Crystal, Space group, Method, K0 [GPa]
C₁₆H₄F₆P₂Te₂, "P1̄, No. 2", rVV10, 14
CoPd₅, "R32, No. 155", PET-OMat-S (machine-learned potential), 156
BaSrCa2Zn4Si4, C2/m, PET-MAD-S 1.6 (machine-learned potential), 53
Pt₅Cu, "P6̄2m, No. 189", SevenNet-l3i5 (machine-learned potential), 206
La₂AsBi, "Fd3̄m, No. 227", PET-OMAD-S (machine-learned potential), 50
Re₂SiGe, "P2₁, No. 4", SevenNet-0 (machine-learned potential), 205
MgHg3SSe3, P3m1, r2SCAN, 51
NbCo₃, "I4/mmm, No. 139", PET-OMat-S (machine-learned potential), 193